{"compound": "Pb3Sn2S2Te3", "space_group": "Cm", "system": "(010) surface, 8.7 Å film", "method": "TASK", "IP [eV]": 4.46}
{"compound": "(11-20) trigonal In3AlAs2Sb2 surface", "space_group": "P3m1", "system": "10.9 Å film", "method": "HSE06", "IP [eV]": 5.07}
{"compound": "(100) orthorhombic Sr2ZnSb2 surface", "space_group": "Cmc2_1", "system": "9.2 Å film", "method": "LDA", "IP [eV]": 3.92}
{"compound": "(010) monoclinic Sc2GaAlN4 surface", "space_group": "C2/m", "system": "7.7 Å film", "method": "r2SCAN+SOC", "IP [eV]": 4.02}
{"compound": "Ca3W2N6", "space_group": "I4/mmm", "system": "(101) surface, 3.8 Å film", "method": "HSE06", "IP [eV]": 5.18}
{"compound": "monoclinic HfZr2TiS8", "space_group": "P2", "system": "2D slab, 2 layers", "method": "mBEEF", "IP [eV]": 6.87}
{"compound": "InBiTe2", "space_group": "R-3m", "system": "(11-20) surface, 9.0 Å film", "method": "vdW-DF-cx", "IP [eV]": 4.27}
{"compound": "(100) monoclinic K2CdSbH surface", "space_group": "P2_1/m", "system": "14.1 Å film", "method": "HSE06", "IP [eV]": 2.20}